- inverse spinel Co2TiO4 [Imma]: DFT-HSE06 ε_inf 4.89, optical refractive index 2.21, optical anisotropy Δn 0.145, below-gap reflectance 0.142, optical polarizability 10.2 Å³ per formula unit
- HP-(VO)2P2O7: r²SCAN+U and HSE06 ε_inf 3.38, ε0 − ε∞ 4.26, optical refractive index 1.84, optical anisotropy Δn 0.128, below-gap reflectance 0.087, optical polarizability 15.7 Å³ per formula unit
- NbSeI [R3m]: r²SCAN+rVV10 and HSE06 ε_inf 7.86, ε0 − ε∞ 1.17, optical refractive index 2.80, optical anisotropy Δn 0.086, below-gap reflectance 0.225, optical polarizability 13.2 Å³ per formula unit
- Ag3SbSe2S2 [C2]: r²SCAN and r²SCAN+rVV10 ε_inf 9.78, ε0 − ε∞ 2.96, optical refractive index 3.13, optical anisotropy Δn 0.370, below-gap reflectance 0.266, optical polarizability 34.6 Å³ per formula unit
- MnCrO3 [P-1]: r²SCAN+U and HSE06 ε_inf 5.58, ε0 − ε∞ 6.49, optical refractive index 2.36, optical anisotropy Δn 0.273, below-gap reflectance 0.164, optical polarizability 7.23 Å³ per formula unit
- CsCa(CO3)F [P-62m]: DFT-HSE06 ε_inf 2.43, optical refractive index 1.56, optical anisotropy Δn 0.098, below-gap reflectance 0.048, optical polarizability 8.72 Å³ per formula unit
- FeScF6 [R-3]: DFT-HSE06 ε_inf 2.27, optical refractive index 1.51, optical anisotropy Δn 0.012, below-gap reflectance 0.041, optical polarizability 7.97 Å³ per formula unit
- K2OsBr6 [I4/mmm]: DFT-HSE06 ε_inf 3.94, optical refractive index 1.99, optical anisotropy Δn 0.090, below-gap reflectance 0.109, optical polarizability 31.7 Å³ per formula unit
- M'-TmTaO4: DFT-r2SCAN ε_inf 4.33, ε0 − ε∞ 12.1, optical refractive index 2.08, optical anisotropy Δn 0.079, below-gap reflectance 0.123, optical polarizability 8.92 Å³ per formula unit
- LaCrO4(OH) [P21/c]: DFT-HSE06 ε_inf 3.65, optical refractive index 1.91, optical anisotropy Δn 0.033, below-gap reflectance 0.098, optical polarizability 11.7 Å³ per formula unit
- Zr2NiRuBi2 [I-42d]: DFT-r2SCAN ε_inf 19.6, ε0 − ε∞ 8.20, optical refractive index 4.43, optical anisotropy Δn 0.026, below-gap reflectance 0.399, optical polarizability 26.1 Å³ per formula unit
- UH12C8O6 [P-1]: DFT-HSE06 ε_inf 2.74, optical refractive index 1.65, optical anisotropy Δn 0.127, below-gap reflectance 0.061, optical polarizability 20.9 Å³ per formula unit